HSE06 predicts that a (1 0 0)-oriented surface of TaAu5 in C2/m (11.9 Å film) has a DOS within ~0.2 eV of E_F of 0.300 states/eV per atom.

HSE06 gives strontium on the barium site (18-fold site) in Ba3Ir4Ge16 in Fmmm (1 in 6) a substitutional energy of 0.34 eV.

Measurements on undoped CuAlSe2 (I-42d) find a band gap of 2.72 eV (298 K, direct). DD-RSH-CAM gives Ni substituting for Al in chalcopyrite CuAlSe2 in I-42d (1 in 10) (remark: doubtful: the moment doesn't fit the electron count, so bands are partly filled on this k-mesh) a calculated max. energy gap near E_F of 2.191 eV, a calculated E_LUMO − E_HOMO of 0.000 eV, a M_tot per cell of 2.75 μ_B and a highest spin magnetic moment among all atomic sites of 1.781 μ_B.

HSE06 gives a (0 0 1)-oriented surface of TaPt2 in Pnma (12.8 Å film) (remark: doubtful: it includes the strain energy of another functional's geometry) a surface energy σ of 2.19 J/m².

PBEsol gives a (1 1 0)-oriented surface of VWSn in I4/mmm (8.9 Å film) a surface energy σ of 1.97 J/m².

PBEsol gives a neutral missing nitrogen atom (site 1 of 3) in In5N3P2 in R3m (30-atom cell) (remark: doubtful: it relaxed to a cell whose proportions differ from the given one's by over 8%) a DOS within ~0.4 eV of E_F of 0.166 states/eV per atom.

PBEsol predicts that Ba2ZnNAs in P21/m has a bulk modulus B of 47 GPa.

HSE06 gives Ni7B3 in P63mc a DOS within ~0.4 eV of E_F of 0.330 states/eV per atom.

PBEsol predicts that zinc on the cadmium site in CdSnAsSb in Cc (1 in 8) has a substitutional energy of -0.08 eV.

rVV10 gives a 2D form of Nb3Se2 in I4/mmm (2 layers) a calculated band gap of 0.00 eV.

r²SCAN predicts that a neutral Al vacancy (site 1 of 4) in Al3P2As in P-4m2 (48-atom cell) (remark: doubtful) has a M_tot per cell of 0.111 μ_B and a highest spin magnetic moment among all atomic sites of 0.016 μ_B.

r²SCAN predicts that gallium on the silicon site in W2Si in I4/mcm (1 in 8) has a DOS within ~0.4 eV of E_F of 0.556 states/eV per atom.